amorphous SiO2 with 4.1 OH/nm², reaction O-[C3H9Si]* + Si(OH)(OtBu)3 → O-Si(OtBu)3* + [C3H9Si]OH (Si(OH)(OtBu)3 = tris(tert-butoxy)(hydroxy)silane) at a full inhibitor layer of (dimethylamino)trimethylsilane (bound by SiMe3(NMe2) + H* → SiC3H9* + C2H7N; 2.8 per nm²), less one molecule per cell,, lateral cell area 1.45 nm², under 10 Pa of gas; transition-state theory on optB88-vdW//r²SCAN+rVV10 (remark: not checked against measurements; a higher saddle may lie on the way; one patch of a glass that a learned potential made; the slab has a lower form; with estimated vibrations); log10 of the net rate per site in s⁻¹, ignoring competing reactions (150 °C): -29.5; log10 of the net rate per site in s⁻¹, ignoring competing reactions (250 °C): -24.6; log10 of the net rate per site in s⁻¹, ignoring competing reactions (350 °C): -21.2
bare Cu(111) surface, reaction C2H3O2* → C2H3O* + O* at a full inhibitor layer of acetic acid (bound by AcOH → C2H3O2* + ½ H2; 6.7 per nm²), 1.48 nm² supercell; transition-state theory on optB88-vdW//r²SCAN+rVV10 (remark: r2SCAN+rVV10 missed its lab check on layers' densities and losses; faster ways of decomposing weren't searched; the product can fall back, so it assumes a further step that takes 1 s; the products may lie far above their lowest places; with estimated vibrations); log10 of the net rate per site in s⁻¹, ignoring competing reactions (150 °C): -26.7; log10 of the net rate per site in s⁻¹, ignoring competing reactions (250 °C): -21.6; log10 of the net rate per site in s⁻¹, ignoring competing reactions (350 °C): -18.2; log10 of the net rate per site in s⁻¹, ignoring competing reactions (450 °C): -15.7
amorphous HfO2 with 6.7 OH per nm², reaction O-H* + HfCp(NMe2)3 → O-Hf(C5H5)(NMe2)2* + HNMe2 (HfCp(NMe2)3 = (cyclopentadienyl)tris(dimethylamido)hafnium) at a full inhibitor layer of trimethoxy(phenyl)silane (bound by SiPh(OMe)3 + H* → SiC8H11O2* + CH4O; 2.5 per nm²), less one molecule per cell,, 1.19 nm² cell, gas at 10 Pa; transition-state theory on optB88-vdW//r²SCAN+rVV10 (remark: not checked against measurements; a surface atom is drawn up, over an unknown barrier; an unconfirmed saddle; one patch of a glass that a learned potential made; the reference layer relaxed to a lower form; the top may be a constrained point on the way into the layer; with estimated vibrations); log10 of the net rate per site in s⁻¹, ignoring competing reactions (150 °C): -5.1; log10 of the net rate per site in s⁻¹, ignoring competing reactions (250 °C): -4.7; log10 of the net rate per site in s⁻¹, ignoring competing reactions (350 °C): -4.6
(2×2)-O/Ru(0001) with 1/4 ML of O at hcp sites, reaction Hf(OtBu)4 → C16H35HfO4* + H* (by C-H scission, on the surface's metal atoms; Hf(OtBu)4 = tetrakis(tert-butoxo)hafnium), lateral cell area 1.76 nm², under 10 Pa of gas; transition-state theory on optB88-vdW//r²SCAN+rVV10 (remark: r2SCAN+rVV10 missed its lab check on sticking probabilities; assumes that the H is carried off; includes a rearrangement of the surface; other bonds change too; with estimated vibrations); log10 of the net rate per site in s⁻¹, ignoring competing reactions (150 °C): 4.1; log10 of the net rate per site in s⁻¹, ignoring competing reactions (250 °C): 4.0; log10 of the net rate per site in s⁻¹, ignoring competing reactions (350 °C): 3.4; log10 of the net rate per site in s⁻¹, ignoring competing reactions (450 °C): 2.1